DFT results

CH2NH2(a) → CH2NH(a) + H(a) on the Al-terminated (10-11) face of Ni2Al3 by r²SCAN+rVV10//rev-vdW-DF2 (remark: the same calculation in rev-vdW-DF2 missed its lab check) → forward activation barrier from the adsorbed reactant 1.20 eV
CdF2 (111), reaction CdCl* + F* + SiCl4(g) → CdCl2* + SiFCl3(g) at a top Cd atom (originally bonded to 7 F), 1.50 nm^2 surface supercell by HSE06-D3(BJ)//r²SCAN+rVV10 (remark: not checked against measurements) → ligand uptake energy (negative = exothermic) -1.30 eV
an O vacancy with added N near the interface of orthorhombic HfO2(100) on amorphous SiO2, 0.3 Å into the orthorhombic HfO2 from interface 1 by r2SCAN (remark: one site in one model; a metastable level in HSE06; includes a wider rearrangement of the stack; the same calculation in HSE06 missed its lab check) → Fermi energy, from the orthorhombic HfO2 VBM, at which charge states +2 and +1 are equally stable 1.44 eV, Fermi energy, from the orthorhombic HfO2 VBM, at which charge states +1 and 0 are equally stable 1.01 eV
amorphous oxide with a metal composition of In:Ga:Zn = 3:2:1, O atom (neighbours Ga at 1.90 Å (which has 4 O), Ga at 1.95 Å (5 O), In at 2.07 Å (6 O)), sample 3, generated by quenching, no defect introduced by LAK ΔSCF on r²SCAN geometries (remark: not checked against measurements; a learned potential made the glass) → ΔE_B(O 1s) with respect to the pristine-film O average -0.43 eV
the product complex of the gas-phase ligand exchange Ni(tmeda)Cl2 + Al(C2H5)3 → Ni(tmeda)(C2H5)Cl + Al(C2H5)2Cl, triplet; tmeda: tetramethylethylenediamine by ωB97X-D3(BJ) → Al–Cl separation for the bond created by the reaction 2.24 Å, Mayer bond order (MBO) of the Al–Cl bond created during the reaction 0.74
amorphous oxide with a metal composition of In:Ga:Zn = 3:1:2, In atom (bonded to 6 O; 3.28 Å from the defect) at an O vacancy with one H 2.3 Å away (charge -1; as H on metal; the missing O was bonded to 3 In and 1 Ga; the metals nearest to the vacant site are Ga at 1.8 Å, In at 2.1 Å, In at 2.3 Å, In at 2.7 Å and Zn at 3.0 Å) by r2SCAN (remark: such values missed their lab check, which had only other elements; a learned potential made the glass; the structure isn't a minimum in HSE06; it may ionize in a larger cell; metals trap two of the electrons, and in HSE06 such forms are almost never as stable as charge +1) → C_Q(¹¹⁵In) -256 MHz, asymmetry η_Q of the quadrupole coupling tensor 0.34
bixbyite In2O3 in Ia-3, Ga on In's site next to Mo on In's site, charge +1, spin 1, on the In site with 6 O at a mean 2.18 Å and the In site with 6 O at a mean 2.19 Å, about C1 symmetry, nucleus: In with 6 O at 2.12 to 2.25 Å, 3.32 Å from the atom with the most spin by DD-PBE0 on HSE06 geometries → indium-115 quadrupole coupling constant eQV_zz/h 132 MHz, N↑ − N↓ in the atom's Voronoi cell 0.009 electrons
(101)-oriented alpha-cristobalite SiO2 with 4.9 Q3 Si-OH surface sites per nm², band of the torsion of OH bonded to Si (mixed with the antisymmetric Ru-C stretch of C bonded to O and Ru; one mode per cell) at the reacting site after the step Ru(chd)(CO)3 → Ru(chd)(CO)2* + CO (chd = 1,3-cyclohexadiene), supercell cross-section 1.6 nm² by PBEsol (remark: not checked against measurements; the product may have lower forms) → out-of-plane IR intensity per cell 2.2 km/mol
(111) face of bare rhodium, ordered monolayer of the phosphonic acid C12H27O3P (R-PO(OH)2 → RPO3H* + ½ H2, R = dodecyl) by rev-vdW-DF2 (remark: not checked against measurements; a small difference, which magnifies errors) → reaction energy per additional molecule as coverage goes from 4.02 to 4.60 nm⁻² (negative if favourable) -2.5 eV
ZrSiO4 in I41/amd, Y on Zr's site next to interstitial H, charge 0, C1 symmetry, local vibrational mode: the 3rd highest of 4, in a phonon gap by r2SCAN (remark: its lab check passed, but had no case like this; the structure may be metastable in r2SCAN) → Δω_harm (¹⁶O → ¹⁸O at an O site 0.99 Å from the defect H) -14.3 cm-1
ZnO, scandium on the zinc site, minimum-energy configuration at every charge state by DD-r²SCAN (remark: not checked against measurements) → algebraically smallest eigenvalue of P_ij, the elastic dipole tensor, in the +1 charge state with E_F at the valence-band edge (positive if the crystal expands) 4.2 eV, intermediate principal double-force moment of the defect (elastic dipole, positive = expansive), charge +1, Fermi level at the top of the valence band 7.0 eV, P_max(q = +1, E_F = E_VBM), largest eigenvalue of the elastic dipole tensor (positive = expansion) 7.0 eV
wz-CdSe (P6_3mc) with Br substituting on 6.25% of the Se sites, 1.1×10²¹ cm⁻³, ordered neutral dopants, r2SCAN+rVV10 lattice parameters of the pristine host, spin-orbit coupling neglected by LAK on r²SCAN geometries (remark: not checked against measurements) → height of the Fermi level above the conduction band bottom for rigid-band doping of the pure crystal to the same free-electron density 1.420 eV, rigid-band density of states at the Fermi level of the undoped host at the same electron concentration 2.1e+21 per eV per cm³
amorphous oxide of Ga and Zn in the atomic ratio 1:5, Zn atom (bonded to 4 O; 2.39 Å from the defect) at an O vacancy holding one H (charge +1; as H on metal; the missing O was bonded to 1 Ga and 3 Zn; nearest metals Ga at 1.7 Å, Zn at 2.0 Å, Zn at 2.3 Å, Zn at 2.4 Å and Zn at 3.4 Å) by r2SCAN (remark: such values missed their lab check; a learned potential made the glass) → ⁶⁷Zn quadrupole coupling constant (C_Q) 30.3 MHz, asymmetry η_Q of the quadrupole coupling tensor 0.64
Lu2Au2In in P4/mbm, (111) top surface, current along [10-1], single crystal with fully diffuse surfaces by RPBE + a Boltzmann size-effect model (remark: not checked against measurements; its bulk resistivity comes from a calculation that missed its lab check; the phonons aren't converged; the lattice has imaginary phonons at 295 K in one or more functionals) → 295 K resistivity of a square nanowire, 5 nm × 5 nm cross-section 97.9 μΩ cm, 295 K resistivity of a square nanowire, 10 nm × 10 nm cross-section 72.2 μΩ cm, 295 K resistivity of a square nanowire, 20 nm × 20 nm cross-section 60.1 μΩ cm
amorphous oxide of In and Zn in the atomic ratio 2:1, In atom (bonded to 6 O; 3.50 Å from the defect) at an O vacancy holding two H (charge +2; as one H on metal and a hydroxyl; the missing O was bonded to 1 In and 2 Zn; nearest metals Zn at 1.7 Å, In at 2.1 Å, Zn at 2.5 Å, In at 3.4 Å and In at 3.5 Å) by r2SCAN (remark: not checked against measurements; a learned potential made the glass; without the cell's charged background, about 0.2 eV higher per unit of positive charge; with the core hole its sign may differ) → In 1s BE shift (initial state only) vs. mean In BE of the defect-free film 0.34 eV, initial-state contribution to the In 1s binding energy shift, referenced to the same atom with no defect present 0.20 eV
amorphous oxide with a metal composition of In:Ga:Zn = 2:1:3, O atom (bonded to 1 In, 1 Ga and 1 Zn; 3.18 Å from the defect) at interstitial H (charge +1; as a hydroxyl; nearest metals Zn at 2.4 Å, In at 2.7 Å, In at 2.7 Å, Zn at 2.9 Å and Zn at 3.0 Å) by r2SCAN (remark: not checked against measurements; a learned potential made the glass; without the cell's charged background, about 0.2 eV higher per unit of positive charge; with the core hole its sign may differ) → O 1s BE shift (initial state only) vs. mean O BE of the defect-free film -0.10 eV, initial-state contribution to the O 1s binding energy shift, referenced to the same atom with no defect present 0.24 eV
MnCl2(10-14), reaction Mn(C2H5)2* → Mn vacancy + Mn(C2H5)2(g) at a top Mn atom (originally bonded to 5 Cl), 1.58 nm² cell by rev-vdW-DF2//r²SCAN+rVV10 (remark: not checked against measurements; a state may be metastable) → desorption energy of the volatile etch product 1.68 eV
amorphous oxide with a metal composition of In:Ga:Zn = 5:1:6, Zn atom (bonded to 4 O; 3.21 Å from the defect) at interstitial H (charge -1; as a hydroxyl; nearest metals Zn at 2.6 Å, In at 2.7 Å, Ga at 2.8 Å, Zn at 2.8 Å and In at 2.8 Å) by HSE06 on r²SCAN geometries (remark: such values missed their lab check; a learned potential made the glass; it may ionize in a larger cell; metals trap two of the electrons, and in HSE06 such forms are almost never as stable as charge +1) → ⁶⁷Zn quadrupole coupling constant (C_Q) 25.0 MHz
amorphous oxide with a metal composition of In:Ga:Zn = 2:3:1, Zn atom (bonded to 4 O; to 5 O without the defect; 2.34 Å from the defect) at an O vacancy holding one H (charge +1; as H on metal; the missing O was bonded to 2 In, 1 Ga and 1 Zn; nearest metals Ga at 2.1 Å, In at 2.2 Å, Zn at 2.3 Å, In at 2.9 Å and Ga at 3.5 Å) by HSE06 on r²SCAN geometries (remark: such values missed their lab check; a learned potential made the glass) → ⁶⁷Zn quadrupole coupling constant (C_Q) 26.6 MHz
quartz-type GeO2, aluminum on the germanium site paired with aluminum on the germanium site, minimum-energy configuration at every charge state by DD-r²SCAN (remark: the supercell may bias an open shell's anisotropy; not checked against measurements) → dE_f/dε_∥ ((001) biaxial strain, tension positive, charge state -1, E_F = E_VBM) -44 meV/%, rate of change of the formation energy with uniaxial-stress tensile strain along [100], q = -1, Fermi energy at the valence band edge, lowest value over orientations -25 meV/%, max ∂E_form/∂ε for [100] uniaxial stress, tension positive, maximum taken over orientations, charge state q = -1, ε_F = VBM -8 meV/%
AlN(10-10) (clean surface), reaction B(C2H5)3(g) → B(C2H5)2* + C2H5* (dissociative adsorption; B(C2H5)2 goes to the N atom and C2H5 to the Al atom) at two bonded surface atoms (bare Al and bare N), slab area 1.23 nm² per cell by HSE06-D3(BJ)//r²SCAN+rVV10 (remark: its k-points omit Γ, so the gap may be too wide) → calculated thin-slab band gap with surface states for the starting surface 4.17 eV, energy of the slab's highest occupied state with respect to vacuum prior to reaction -6.33 eV, slab LUMO energy relative to vacuum before the reaction step -2.16 eV, calculated electronic gap of the thin slab model with its surface states in the TS structure 4.08 eV, calculated thin-slab band gap including surface states with the products adsorbed 4.01 eV
Ge- and Ti-codoped o-ZrO2 (Pca2₁), Ge at 3.12% and Ti at 3.12% of the cation sublattice, 0 GPa, one Zr30GeTiO64 quasirandom supercell, lowest of the unconstrained ferroelectric switching paths found, 32 formula units by r²SCAN+rVV10 → V_TS per cation 33.90 Å^3, calculated electronic band gap (at the transition state) 3.73 eV
non-crystalline SrTiO3, reaction Ti-O + HF → Ti-F + H-O of one molecule with one Ti-O bond, one reaction site chosen for a low transition state: 1.8 Å bond, attacked Ti 5-fold coordinated by O, leaving O linked to 1 Ti and 3 Sr, making angles of 100°, 100° and 106° with the bond by r²SCAN+rVV10 (remark: a learned potential made the glass; other bonds change too; the molecule falls apart with no barrier; the attacked bond doesn't fully break) → zero-point contribution to the energy of reaction (referenced to the isolated molecule and pristine glass) 0.09 eV
interstitial O near the orthorhombic Hf0.5Zr0.5O2(100)/amorphous Al2O3 interface, 0.6 Å into the orthorhombic Hf0.5Zr0.5O2 from interface 1, bonded to 1 Al + 1 Hf + 1 O + 1 Zr at charge +2, bonded to 1 Al + 1 Hf + 1 Zr at charge -2 by HISS (remark: one site in one model; shallow levels aren't counted; the defect moves or rebonds away from this site) → preferred charge state with E_F at the top of the valence band of orthorhombic Hf0.5Zr0.5O2 2 e, stable charge state (E_F at CBM of orthorhombic Hf0.5Zr0.5O2) -2 e